First-principles data

the reaction cyclo[CH2CH2CH2CH2CH2]* → cyclo[CH2CH2CH2CH2CH]* + H* on Si-terminated CoSi2(111) by rev-vdW-DF2 (remark: this method missed its lab check) → activation barrier from the adsorbed reactant 1.06 eV, energy of the transition state relative to the gas-phase reactant 0.66 eV
organosilicate glass (SiCOH) with two methyl groups to three Si (modelled as Si27C18O45H54), one NH3 molecule, at one cell's lowest site, centred 3.16 Å from the nearest atom of the undisturbed glass, closest contact H to O 2.34 Å, at rest by r2SCAN+rVV10 (remark: the glass is a bond-switching model) → Bader charge of the molecule 0.01 e, longest bond length in the molecule 1.021 Å, largest displacement of an atom of the glass 0.19 Å, strain energy of the glass 0.02 eV
gas-phase dissociative electron attachment e⁻ + SnMe3(SiMe3) → SnMe2(SiMe3)⁻ + CH3 by PBE0-D3(BJ)//ωB97X-D3(BJ) (remark: not checked against measurements) → thermochemical threshold energy at 0 K 1.25 eV
cyclo[CH(O)CHCHCHCH]* → C5H5* + O* on the W(110) surface by harmonic transition-state theory on RPBE//rev-vdW-DF2 → log10 of the forward rate constant in s⁻¹ (200 °C) 10.8, log10 of the forward rate constant in s⁻¹ (300 °C) 11.3, log10 of the forward rate constant in s⁻¹ (400 °C) 11.7, log10 of the backward rate constant in s⁻¹ (300 °C, per site at unit coverages) -3.0
Al cluster with 3 atoms on Ta(110), minimum-energy configuration found, non-reacted with the surface by r2SCAN+rVV10 (remark: this method missed its lab check) → binding energy per atom against isolated adatoms (positive if bound) 0.24 eV, energy to detach one atom as an isolated adatom 0.38 eV, energy per atom relative to the bulk metal -0.47 eV, binding energy per atom against free atoms (positive if bound) 4.21 eV
bare C54-TiSi2(001), H2O adsorbed on a full inhibitor layer of (dimethylamino)trimethylsilane (bound by SiMe3(NMe2) → SiC3H9* + C2H6N*; 1.3 per nm²), 1.57 nm² cell by optB88-vdW//r2SCAN+rVV10 (remark: r2SCAN+rVV10 missed its lab check on layers' densities and losses; the slab has a lower form) → molecular adsorption energy (negative if bound) -0.64 eV
AlH(CH₃)₂ + SiH₂I₂ → AlH(CH₃)I + SiH₂ICH₃ (gas-phase ligand exchange) by PBE0-D3(BJ)//ωB97X-D3(BJ) (remark: not checked against measurements) → reaction enthalpy at 298 K -85.0 kJ/mol
gas-phase reaction SnMe(NMe2)3 + HF → SnMeF(NMe2)2 + HNMe2 by ωB97M(2)//PBE0-D3(BJ) (remark: not checked against measurements) → reaction enthalpy at 298 K -69.5 kJ/mol
Si₃Ge in the P-4m2 structure with 4.17% Al occupancy of the Si sublattice (1.5×10²¹ cm⁻³), ordered alloy, periodic array of neutral dopants, site beside 2 Si and 2 Ge, at the undoped r2SCAN lattice, site symmetry mm2, no spin-orbit coupling by HSE06 on r2SCAN geometries (remark: not checked against measurements) → computed band gap of the undoped host 0.905 eV
O vacancy occupied by two H in amorphous In-Ga-Zn oxide with In:Ga:Zn = 1:1:2, averaged over sites by HISS + transition-state theory with r2SCAN prefactors (remark: a learned potential made the glass; not checked against measurements; in r2SCAN it would probably ionise first at some sites) → log10 of the lowest-barrier hop's rate per second (charge 0, from two H on metals to one H on metal and a hydroxyl, at 100 °C) -3.5, log10 of the lowest-barrier hop's rate per second (charge 0, from two H on metals to one H on metal and a hydroxyl, at 250 °C) 1.2, log10 of the lowest-barrier hop's rate per second (charge 0, from two H on metals to one H on metal and a hydroxyl, at 400 °C) 3.9
reaction RuOF4(g) + 4/3 BH3(g) → Ru(s) + 4/3 BF3(g) + H2(g) + H2O(g) by CCSD(T) with measured sublimation enthalpies → reaction enthalpy at 298 K -12.12 eV
ionizing collision of an electron with a free LaF₂ molecule producing LaF + F⁺ + 2e by ωB97M-V//ωB97X-D3(BJ) (remark: not checked against measurements; spin-contaminated) → thermochemical threshold energy at 0 K 24.01 eV
coincidence interface of C54 TiSi2(001) with N-terminated wurtzite AlN(000-1), surface meshes matched 4:9, azimuthal rotation 0.1°, epitaxial strains in AlN of 2.5% and 1.9%, Miller indices for a < b < c by DFT (r2SCAN) (remark: an idealized interface; a lower structure may exist) → shortest Si-Al distance across the interface 2.66 Å, shortest Si-N distance across the interface 1.81 Å, shortest Ti-Al distance across the interface 2.98 Å, shortest Ti-N distance across the interface 2.06 Å
thermal ALD of IrSi on Si-terminated IrSi(011) (axes b < a < c) from Ir(C2H4)2Cp, then SiH4, then H2, doses: 10 Pa for 2 s then 100 Pa for 10 s then 100 Pa for 10 s, with 5 s purges by a mean-field microkinetic model on RPBE//rev-vdW-DF2 (worse than guessing on published processes) (remark: this model missed its lab check; growth from the precursor alone may be false; the model has no sink for the precursor's carbon, so any that stays limits growth; no growth of IrSi; that may be false, as this functional puts deposition too far uphill; not yet steady) → net Ir growth per cycle (100 °C) 0.00 atoms/nm², net Si growth per cycle (100 °C) 0.0087 atoms/nm²
amorphous SiO2 with 4.1 OH per nm², reaction Mo(CO)6 → Mo(CO)5* + CO at a full inhibitor layer of butyltrihydroxysilane (bound by Si(nBu)(OH)3 + H* → SiC4H11O2* + H2O; 2.8 per nm²), 1.45 nm² cell by r2SCAN+rVV10 (remark: not checked against measurements; from a constrained structure, not a true saddle; one patch of a glass that a learned potential made; the slab has a lower form) → transition-state energy (relative to the separated reactants) 1.15 eV, activation barrier (from the adsorbed state) 1.82 eV, shift of the transition-state energy by the inhibitor (inhibited less uninhibited surface, each at its best site) 0.78 eV
one Cr atom on free-standing monolayer h-BN with a 21.8° tilt boundary of pentagons and heptagons, with N-N bonds by rev-vdW-DF2 on r2SCAN+rVV10 geometries (remark: the same calculation in r2SCAN+rVV10 missed its lab check) → binding energy (at its deepest site, against the free atom, positive if bound) 1.90 eV, energy relative to the free atom (at the transition state for passing through) 0.79 eV, energy relative to an adatom on the pristine sheet (at its deepest site) -1.65 eV, energy relative to an adatom on the pristine sheet (at the transition state for passing through) 1.03 eV